Relaxed structures from a DFT study of the aqueous cleavage of the Ge-O bond of Ge(OH)3-OSiH3 (a cluster model of SiGe's oxide) by F⁻; 4 further explicit waters

They can include metastable forms and fragments. Learned potentials proposed many of the starting structures.

The reactants' complex (1 F, 1 Ge, 14 H, 8 O and 1 Si atoms, charge -1, singlet), relaxed in B3LYP-D4 in a continuum of water:
25
pbc="F F F"
O -2.063 0.337 -0.536
Ge -0.591 1.31 -0.433
O 0.594 0.88 -1.68
O 0.113 1.383 1.188
O -1.148 2.945 -0.819
Si -0.898 4.466 -0.231
F 1.566 -0.655 1.731
O 0.411 -2.96 -1.814
O -0.31 -2.334 2.323
O -1.64 -2.259 -0.088
O 2.121 -1.147 -0.706
H -1.889 -0.637 -0.375
H 1.196 0.149 -1.377
H -0.824 -1.94 3.043
H -1.437 4.593 1.146
H -1.607 5.405 -1.13
H 0.55 4.791 -0.211
H 1.109 -2.378 -1.426
H 3.079 -1.131 -0.851
H 0.427 -1.684 2.141
H -0.942 -2.557 -0.72
H 0.722 -3.865 -1.663
H -1.206 -2.308 0.799
H 0.69 0.587 1.41
H 1.975 -0.991 0.279

The products' complex (1 F, 1 Ge, 14 H, 8 O and 1 Si atoms, charge -1, singlet), relaxed in B3LYP-D4 in a continuum of water:
25
pbc="F F F"
O 1.416 1.151 -1.17
Ge -0.324 0.992 -1.675
O -0.82 1.778 -3.223
O -1.455 -0.066 -0.756
O 0.777 -1.793 1.448
Si -0.731 -2.147 2.023
F 0.204 -0.559 -2.701
O 1.396 -2.528 -1.196
O -0.714 2.102 2.043
O -0.869 2.428 -0.636
O 1.615 0.695 1.542
H 1.954 0.484 -1.627
H -0.606 1.193 -3.967
H -1.385 -0.978 -1.075
H -1.417 -0.916 2.489
H -1.529 -2.79 0.95
H -0.622 -3.099 3.158
H 0.967 -1.844 -1.75
H 1.184 -2.266 -0.274
H -1.374 1.434 2.285
H 0.828 1.206 1.849
H -0.827 2.23 1.063
H -0.414 3.246 -0.888
H 1.107 -0.841 1.515
H 1.639 0.886 0.573

An intermediate (1 F, 1 Ge, 14 H, 8 O and 1 Si atoms, charge -1, singlet), relaxed in B3LYP-D4 in a continuum of water:
25
pbc="F F F"
O -0.495 0.885 1.299
Ge -0.678 0.724 -0.494
O -1.965 1.625 -1.373
O 0.572 -0.207 -1.415
O -1.757 -0.787 -0.334
Si -3.17 -1.215 -1.042
F 0.435 2.268 -0.639
O -0.503 -2.663 1.319
O 2.034 -1.757 0.451
O 2.161 0.501 2.094
O 3.005 2.355 0.166
H -1.022 0.192 1.729
H -1.648 2.51 -1.612
H 1.268 0.397 -1.72
H -3.1 -1.14 -2.525
H -4.304 -0.369 -0.586
H -3.456 -2.621 -0.656
H -1.009 -2.032 0.762
H 0.43 -2.443 1.1
H 2.187 -1.023 1.093
H 1.571 -1.303 -0.287
H 2.601 1.138 1.486
H 1.206 0.651 1.911
H 3.548 1.962 -0.534
H 2.089 2.353 -0.194
